Computed values

bare tungsten(110), reaction [C4H9S]* + Mo(cht)(CO)3 → [C4H9S]Mo(cht)(CO)2* + CO (Mo(cht)(CO)3 = tricarbonyl(cycloheptatriene)molybdenum) at a full inhibitor layer of butanethiol (bound by BuSH → C4H9S* + ½ H2; 6.1 per nm²), supercell area of 1.48 nm² by r2SCAN+rVV10 (remark: not checked against measurements; from a constrained structure, not a true saddle) -> energy of the transition state with respect to the separated reactants 7.48 eV
TiN(111), with a full layer of O in the places of the next N, and H on one O in three, carrying the product of O-H* + CoCp(CO)2 → O-Co(CO)2* + CpH, reaction Co(CO)2* + H2 → Co(CO)(H2)* + CO, supercell area of 0.93 nm² by rev-vdW-DF2//r2SCAN+rVV10 (remark: not checked against measurements; the precursor's own reaction is doubtful) -> energy of the transition state with respect to the separated reactants 0.83 eV, energy of the adsorbed products relative to the separated reactants 0.80 eV, net reaction energy with reactants and products at infinite separation 1.08 eV, energy of desorption of the volatile product 0.28 eV
bare copper(111), reaction AlH3(NMe3) → AlH3* + NMe3* (AlH3(NMe3) = trihydrido(trimethylamine)aluminium) at a full inhibitor layer of aniline (bound by aniline → C6H6N* + ½ H2; 5.4 per nm²), supercell area of 1.48 nm² by r2SCAN+rVV10 (remark: not checked against measurements; a surface atom is drawn up, over an unknown barrier; an inhibitor lifts off the surface, over an unknown barrier; from a constrained structure, not a true saddle; includes a rearrangement of the surface; other bonds change too) -> energy of the transition state with respect to the separated reactants 2.29 eV, activation energy from the adsorbed state 2.59 eV, change in transition-state energy on inhibition, inhibited minus uninhibited, most favourable site on each surface 3.46 eV
β-Si3N4(0001) with surface group densities of 6.0 nm⁻² (OH) and 6.0 nm⁻² (NH), reaction O-[C4H12NSi]* + MoCl5 → O-MoCl4* + [C4H12NSi]Cl at a full inhibitor layer of bis(dimethylamino)dimethylsilane (bound by SiMe2(NMe2)2 + H* → SiC4H12N* + C2H7N; 2.0 per nm²), supercell area of 1.50 nm² by HSE06-D3(BJ)//r2SCAN+rVV10 (remark: not checked against measurements; an unconfirmed saddle; its electronic state is in doubt; the slab has a lower form) -> energy of the transition state with respect to the separated reactants 3.24 eV, activation energy from the adsorbed state 3.83 eV